Simulation summary

Sc4SiCBi (space group Cmcm) / r2SCAN / number of electrons in occupied 3d states per Sc atom 1.8 / scandium 3d band centre (filled states only, Fermi level at zero) -2.62 eV / number of electrons in occupied 3p states per Si atom 3.5 / silicon 3p band centre (filled states only, Fermi level at zero) -2.28 eV / number of electrons in occupied 2p states per C atom 3.5 / carbon 2p band centre (filled states only, Fermi level at zero) -3.19 eV